Simulation summary

Calculations on Fr4CmO4 (space group C2/m) with r²SCAN+rVV10 yield a theoretical lowest direct bandgap of 0.81 eV and a theoretical E$_{gap}$ with SO coupling of 0.70 eV. Calculations on Cs4Np3O10 (space group I4/mmm) with DFT-HSE06 yield a theoretical lowest direct bandgap of 1.45 eV. Calculations on RbSrCoH$_6$ (space group No. 216) with DFT-HSE06 yield a theoretical lowest direct bandgap of 4.33 eV and a theoretical E$_{gap}$ with SO coupling of 4.27 eV. With DFT-HSE06, we obtain for CoFeAlO4 (space group P41) a theoretical lowest direct bandgap of 2.55 eV. With DFT-HSE06, we obtain for CaV(BO$_3$)$_2$ (space group No. 2) a theoretical lowest direct bandgap of 2.73 eV. With DFT-HSE06, we obtain for Cr$_3$TeI$_6$Cl (space group No. 156) a theoretical lowest direct bandgap of 1.83 eV and a theoretical E$_{gap}$ with SO coupling of 1.34 eV. With DFT-HSE06, we obtain for C$_{18}$H$_{10}$N$_4$O$_4$Zn (space group No. 2) a theoretical lowest direct bandgap of 3.79 eV and a theoretical E$_{gap}$ with SO coupling of 3.67 eV. With DFT-r2SCAN, we obtain for LaY$_3$N$_4$ (space group No. 13) a theoretical lowest direct bandgap of 0.61 eV. Calculations on brown phase BaNd$_2$CuO$_5$ with DFT-HSE06 (remark: 4f levels left out) yield a theoretical lowest direct bandgap of 3.86 eV. With DFT-HSE06, we obtain for RbBBr$_3$ (space group No. 58) a theoretical lowest direct bandgap of 5.42 eV and a theoretical E$_{gap}$ with SO coupling of 5.23 eV. With r²SCAN+rVV10, we obtain for K$_2$UPu$_2$Se$_6$ (space group No. 12) a theoretical lowest direct bandgap of 0.43 eV and a theoretical E$_{gap}$ with SO coupling of 0.31 eV. Calculations on wurtzite-stannite Cu$_2$CdGeSe$_4$ with DFT-HSE06 yield a theoretical lowest direct bandgap of 0.94 eV, a theoretical E$_{gap}$ with SO coupling of 0.87 eV and a theoretical lowest direct bandgap including spin-orbit interaction of 0.87 eV. Measurements on Cu2CdGeSe4 (Pmn21) find a band gap of 1.2 eV (orthorhombic) and a band gap of 1.2 eV (wurtz-stannite, 300 K, direct). Calculations on CaH$_3$SBr$_3$ (space group No. 8) with DFT-HSE06 yield a theoretical lowest direct bandgap of 5.62 eV, a theoretical E$_{gap}$ with SO coupling of 5.44 eV and a theoretical lowest direct bandgap including spin-orbit interaction of 5.52 eV. With r²SCAN+U, we obtain for Rb4NpO5 (space group I4) a theoretical lowest direct bandgap of 2.49 eV and a theoretical E$_{gap}$ with SO coupling of 2.06 eV. Calculations on Na$_3$Cr$_2$SbTe$_6$ (space group No. 12) with r²SCAN+rVV10 yield a theoretical lowest direct bandgap of 0.30 eV and a theoretical E$_{gap}$ with SO coupling of 0.27 eV. Calculations on ordered GeTe$_{0.75}$Se$_{0.25}$ (space group No. 13) with DFT-HSE06 yield a theoretical lowest direct bandgap of 0.67 eV, a theoretical E$_{gap}$ with SO coupling of 0.55 eV and a theoretical lowest direct bandgap including spin-orbit interaction of 0.60 eV.